* LaRh2Ge2 [I4/mmm]: r2SCAN density 8.70 g/cm³, energy above competing phases -49 meV/atom, cohesive energy 5.47 eV/atom, states at Fermi level 0.49 per eV per atom
* LaYCu4H [P-6m2]: r2SCAN density 6.71 g/cm³, cohesive energy 3.92 eV/atom, states at Fermi level 0.567 per eV per atom
* TlGaF6 [P312]: optB86b-vdW density 6.08 g/cm³, energy above competing phases 17 meV/atom
* Ca3Cu7Al2 [C2/m], no spin: r2SCAN density 5.15 g/cm³, cohesive energy 3.59 eV/atom, states at Fermi level 0.472 per eV per atom
* Ba2Se2S [I4_1md]: r2SCAN+rVV10 density 5.18 g/cm³, cohesive energy 4.51 eV/atom
* LaRuSi [P4/nmm]: r2SCAN density 6.88 g/cm³, energy above competing phases -39 meV/atom, states at Fermi level 0.72 per eV per atom
* MgRh2Te4 [C2/m]: r2SCAN density 7.16 g/cm³, energy above competing phases 56 meV/atom, cohesive energy 3.66 eV/atom, states at Fermi level 0.24 per eV per atom
* Zr2CuSb3 [P-4m2]: r2SCAN density 7.63 g/cm³, cohesive energy 4.35 eV/atom, states at Fermi level 0.449 per eV per atom